Calculated properties

| Formula | Symmetry | Case | Theory | Remark | Theoretical band gap [eV] | experiment |
|---|---|---|---|---|---|---|
| tetragonal CoRhTa10 | No. 139 | - | PBEsol | - | 0.00 | - |
| monoclinic KO2RbTl2 | No. 8 | -2.4% biaxial strain in the (010) plane | HSE06 | - | 1.92 | - |
| La2OTeS | Ima2 | - | HSE06 | - | 1.49 | - |
| monoclinic CLa4S2Se | No. 10 | - | HISS | - | 0.00 | - |
| orthorhombic IrO4Pt | No. 65 | - | HSE06 | doubtful: the cells may be in different spin or electronic states, so their differences needn't come from the stated change | 0.00 | - |
| rhombohedral AgCdCl6NaPb | No. 146 | - | DD-RSH-CAM+SOC | - | 5.41 | - |
| orthorhombic CdGaInO4 | No. 74 | on the lattice of InGaZnO4 | r²SCAN | - | 2.11 | - |
| hexagonal NY | No. 194 | - | HSE06 | - | 1.72 | NY (Fm-3m): band gap = 1.5 eV |
| orthorhombic Ba2IrO3 | No. 71 | - | r2SCAN-L | - | 0.00 | - |
| tetragonal Pb4S3Se | No. 123 | - | r²SCAN | - | 0.59 | - |
| orthorhombic As2Ga4PSb | No. 25 | - | HISS+SOC | - | 1.30 | - |
| MgAl2SnO6 | R3 | - | TASK | - | 5.09 | - |
| tetragonal NbSiTb | No. 129 | - | PBEsol | - | 0.00 | - |
| tetragonal MgScZr | No. 129 | - | optB88-vdW | - | 0.00 | - |
| Na3Ag2AuF6 | C2/m | - | HISS+SOC | - | 4.18 | - |
| tetragonal MgPb2S2Se | No. 139 | at 8 GPa | HLE16 | - | 1.72 | - |
| monoclinic Br4Cl2InRbSn | No. 5 | - | evGW0@r2SCAN | - | 4.30 | - |
| GaN | - | - | r2SCAN+rVV10 | - | 2.31 | band gap = 3.4 eV (bulk) |
| BiVO4 | C2/m | - | HSE06 | - | 3.85 | - |
| cubic Ag4CaPd | No. 216 | -0.5% biaxial strain in the (111) plane | HSE06 | - | 0.00 | - |
| monoclinic Pb3S2Sn2Te3 | No. 8 | - | rVV10 | - | 0.16 | - |
| Heusler Co2FeGe | - | +2.4% uniaxial strain along [110] | HSE06 | - | 0.00 | - |
| tetragonal AgAl7Y2 | No. 115 | - | rev-vdW-DF2 | - | 0.00 | - |
| rhombohedral BaIPb | No. 166 | +3% uniaxial strain along [11-20] | HSEsol | - | 0.00 | - |